DFT results

At the r²SCAN+U level, CoTiTaO₆ (Cmm2) shows a shear modulus μ of 123 GPa and an E of 317 GPa.
According to DFT-r2SCAN, CoSb₂ (cobalt diantimonide) (P2₁2₁2) has a shear modulus μ of 72 GPa and an E of 177 GPa.